* amorphous SiO2 with 4.1 OH per nm², reaction [C4H9O3P]H* + RuCp2 → [C4H9O3P]Ru(C5H5)* + CpH (RuCp2 = bis(cyclopentadienyl)ruthenium) at a full inhibitor layer of butylphosphonic acid (bound by BuPO3H2 + OH* → PC4H10O3* + H2O; 3.4 per nm²), 1.45 nm² cell: HSE06-D3(BJ)//r2SCAN+rVV10 (remark: not checked against measurements; one patch of a glass that a learned potential made; the slab has a lower form) transition-state energy (relative to the separated reactants) 2.03 eV, activation barrier (from the adsorbed state) 2.83 eV, reaction energy (from the separated reactants to the adsorbed products) 0.89 eV, reaction energy (from the separated reactants to the separated products) 1.78 eV